V5As (Cmmm) by DFT-r2SCAN → Bader volume averaged over V sites 12.3 Å^3, Bader volume averaged over As sites 18.4 Å^3
Sc2AuAl (Amm2) by DFT-r2SCAN → spontaneous magnetization 0.038 T, spin polarization ratio at the Fermi level 2 %
Hf2CoGe2 (C2/m) by DFT-r2SCAN → average Hf Bader charge 1.50 e, average Co Bader charge -0.85 e, average Ge Bader charge -1.08 e
Sr2PtSbO6 (C2/m) by DFT-r2SCAN → Pt-projected spin moment magnitude from a calculation with spin-orbit coupling 0.34 Bohr magnetons
Y2CuGa3 (P3m1) by DFT-r2SCAN → bare Drude plasma energy 2.51 eV, smallest principal Drude plasma energy ħω_p 1.40 eV, lowest plasmon frequency 13.85 eV, percentage of solar radiation absorbed by an opaque slab 45 %, daylight transmittance of a 10 nm film 18 %, spectral width of the hyperbolic regime 0.07 eV
NdCoGe (P4/nmm) by DFT-r2SCAN → nearest-neighbour Co–Ge distance 2.48 Å, nearest-neighbour Nd–Co distance 2.94 Å
ErAu3Al7 (R-3c) by DFT-r2SCAN → optical absorption per unit volume of a small spherical particle in water between 400 and 700 nm 9.6 μm²/μm³, optical absorption per unit volume of a small spherical particle in water between 700 and 1350 nm 3.4 μm²/μm³
Zn2WMoO6 (P21/c) by r2SCAN+U → average Zn Bader charge 1.35 e, average W Bader charge 2.87 e, average Mo Bader charge 2.01 e, average O Bader charge -1.26 e
Er2Ru3Si5 (Ibam) by DFT-r2SCAN → optical absorption per unit volume of a small spherical particle in water between 400 and 700 nm 11 μm²/μm³, optical absorption per unit volume of a small spherical particle in water between 700 and 1350 nm 4.8 μm²/μm³
Ni3Cu4Au2 (C2/m) by DFT-r2SCAN → 3d-projected local density of states at the Fermi level per eV per nickel atom 1.05, 3d-projected local density of states at the Fermi level per eV per copper atom 0.12, 5d-projected local density of states at the Fermi level per eV per gold atom 0.11
SmFe3(BO3)4 (R32) by r2SCAN+U → shear modulus G 57.3 GPa, tensile modulus 155 GPa, Poisson ratio (ν) 0.36, D_calc 4.54 g/cm³, inverse volume compressibility 172 GPa, universal anisotropic index 1.7
C14H12CdN8S2 (C2/c) by r2SCAN+rVV10 → EFG V_zz (Cd) 8.37 ×10²¹ V/m², EFG asymmetry parameter η at the Cd site 0.28, EFG V_zz (S) 21.2 ×10²¹ V/m², EFG asymmetry parameter η at the S site 0.22, modulus of the sulfur nuclear quadrupole coupling e²Qq/h 35.5 MHz, S NQR frequency ν_NQR (highest line) 17.9 MHz